Formula & Space group & System & Functional & Mean outward shift of the defect site's first shell of neighbours [Å] & Largest shift of a host atom [Å] \\
\hline
tetragonal sodium zinc arsenide (NaZnAs) & P4/nmm, No. 129 & neutral Zn-site vacancy, biaxial ε∥ = +2.25% on (001), 24 atoms/cell & PBEsol & 0.002 & 0.113 \\
trigonal ordered Ga₀.₇₅Al₀.₂₅P₀.₇₅As₀.₂₅ & P3m1, No. 156 & neutral Al-site vacancy, cell size N_atoms = 32 & r2SCAN & -0.009 & 0.159 \\
monoclinic ordered Mg₀.₈₇₅Zn₀.₁₂₅O & P2/m, No. 10 & neutral O-site vacancy (site 1 of 4), cell size N_atoms = 32 & PBE & 0.013 & 0.016 \\
monoclinic yttrium aluminum oxide (YAl₃O₆) & C2/m, No. 12 & neutral Al-site vacancy (5-fold site), cell size N_atoms = 30 & PBE & 0.126 & 0.497 \\
rhombohedral ordered Ga₀.₅Al₁.₅O₃ & R3, No. 146 & neutral O-site vacancy (site 2 of 2), cell size N_atoms = 40 & PBEsol & -0.032 & 0.151 \\
monoclinic barium palladium arsenide (BaPd₂As₂) & P2/m, No. 10 & neutral Pd-site vacancy, cell size N_atoms = 30 & PBEsol & -0.025 & 0.066 \\
tetragonal Ge₂O₆PbSr & P4/mmm, No. 123 & neutral Ge-site vacancy, cell size N_atoms = 30 & PBEsol & 0.241 & 0.878 \\
hexagonal LiYGa₄ intermetallic & P6̄m2, No. 187 & neutral Li-site vacancy, cell size N_atoms = 36 & PBE & -0.021 & 0.041 \\
cubic NiCu₂Al intermetallic & F4̄3m, No. 216 & neutral Cu-site vacancy (next to 4 Cu and 4 Ni), cell size N_atoms = 32 & PBEsol & -0.088 & 0.105 \\
tetragonal CN₂Nb₂Zr & I4/mmm, No. 139 & neutral N on the C site, cell size N_atoms = 30 & PBEsol & 0.036 & 0.129 \\
trigonal ordered W₀.₅Mo₀.₅S₁.₅Se₀.₅ & P3m1, No. 156 & neutral Se on the S site (site 2 of 3), cell size N_atoms = 24 & PBE+D3(BJ) & 0.025 & 0.026 \\
BiSbTe3 & R3m & neutral Bi vacancy, 35-atom cell & PBE+D3(BJ) & -0.051 & 0.154 \\